DFT results

| Formula | Symmetry | Theory | Result |
|---|---|---|---|
| HfTiGe | P-62m | PBEsol | volume 17.3 Å^3/atom |
| trigonal Fe2Ni7 | P-31m | r2SCAN | lattice parameter a 4.309 Å; lattice constant c 6.053 Å; mass per unit volume 8.914 g/cm³; mean nearest-neighbour distance 2.467 Å; shortest interatomic contact 2.466 Å |